crystal; space group; system; theory; deformation potential Ξ of the conduction band [eV]
Mg3BiSb5; I212121, orthorhombic; temperature: 900, bands: hse06, carriers: electrons, doping: 19; strained cells' levels (r²SCAN, without spin-orbit coupling); 2.4